DFT results

Crystal, System, Method, Remark, Result
"SiH2Cl2/m-ZrO2(-111), hydroxylated (terminal OH: 2.3 nm⁻², bridging OH: 2.3 nm⁻², H2O: 2.3 nm⁻²)", "coverage 0.75 per nm², reacted: split into SiH2 (on O) and 2 × Cl (on Zr), 2 Si-Cl bonds opened", RPBE-D3//r2SCAN+rVV10, not checked against measurements; other products may be lower, reactive adsorption energy relative to the gas-phase molecule (negative = exothermic) -1.37 eV
freestanding (100)-oriented cubic fluorite CeO2 (Fm-3m) film 6 cation layers thick, with 1 HCl taken up on each face per 29 Å² cell, one-shot HSE06 on r2SCAN+rVV10 orbitals and geometries, not checked against measurements; sensitive to the arrangement of H; one-shot gaps come out too wide in this compound; the k-mesh can miss a band edge, bulk-referenced electron affinity (average of the two surfaces) 4.31 eV